Calculated properties

| crystal | space group | method | remark | ΔE relative to the rutile structure [meV atom⁻¹] |
|---|---|---|---|---|
| cotunnite-type magnesium dihydride | - | LDA | - | 47.63 |
| fluorite-type magnesium difluoride | Fm-3m, No. 225 | WC | doubtful: it includes the strain energy of another functional's geometry | 132.8 |